Cs2Zn3TeS3 in Cc, anion: S by r²SCAN+rVV10 -> energy of hydrolysis to H2S 0.14 eV per H₂O
CsCo2S3 in Cmcm, #63, anion: S by DFT-r2SCAN -> energy of hydrolysis to H2S -0.26 eV per H₂O
U5N6S4 in I4/mmm, #139, anion: S by DFT-r2SCAN -> energy of hydrolysis to H2S -1.05 eV per H₂O